{"formula": "ScZnAlO4", "sg": "#160", "case": "-1% (0001) biaxial strain", "xc": "PET-OMAD-S (machine-learned potential)", "lowest optical phonon frequency at Γ (imaginary shown as negative) [1/cm]": 102.8}
{"formula": "HfTi3Nb2N6", "sg": "#156", "xc": "MACE-MPA-0 (machine-learned potential)", "lowest optical phonon frequency at Γ (imaginary shown as negative) [1/cm]": 73.82}
{"formula": "niobium diselenide", "case": "2D sheet, strained -0.5% along both in-plane axes", "xc": "PET-OMat-S (machine-learned potential)", "lowest optical phonon frequency at Γ (imaginary shown as negative) [1/cm]": 125.6}
{"formula": "TlScS2", "sg": "#194", "case": "-1% (0001) biaxial strain", "xc": "PBEsol", "lowest optical phonon frequency at Γ (imaginary shown as negative) [1/cm]": 35.22, "ε∞ (isotropic average)": 9.585, "static refractive index n(0) averaged over directions": 3.096}
{"formula": "HfZrVN3", "sg": "#164", "xc": "MACE-MPA-0 (machine-learned potential)", "lowest optical phonon frequency at Γ (imaginary shown as negative) [1/cm]": 73.39}
{"formula": "sodium oxide", "sg": "#224", "xc": "r²SCAN", "lowest optical phonon frequency at Γ (imaginary shown as negative) [1/cm]": -43.66}
{"formula": "ReSTe", "sg": "#216", "xc": "r²SCAN", "lowest optical phonon frequency at Γ (imaginary shown as negative) [1/cm]": 91.78}
{"formula": "GaAlO3", "sg": "#148", "case": "-0.8% (0001) biaxial strain", "xc": "PET-MAD-S 1.6+D3(BJ) (machine-learned potential)", "lowest optical phonon frequency at Γ (imaginary shown as negative) [1/cm]": 187.7}
{"formula": "TaGa", "sg": "#123", "xc": "PET-OMat-S (machine-learned potential)", "lowest optical phonon frequency at Γ (imaginary shown as negative) [1/cm]": 112.0}
{"formula": "molybdenum sulfide selenide", "sg": "#164", "case": "+1.2% (0001) biaxial strain", "xc": "PBE+D3(BJ)", "lowest optical phonon frequency at Γ (imaginary shown as negative) [1/cm]": 30.69, "ε∞ (isotropic average)": 13.79, "static refractive index n(0) averaged over directions": 3.713}
{"formula": "PbAl2ZrO6", "sg": "#155", "xc": "MACE-MPA-0 (machine-learned potential)", "lowest optical phonon frequency at Γ (imaginary shown as negative) [1/cm]": -245.6}
{"formula": "hcp cadmium", "case": "under biaxial strain of -4.5% in the (0001) plane, other dimensions fixed", "xc": "PBEsol", "lowest optical phonon frequency at Γ (imaginary shown as negative) [1/cm]": 44.72}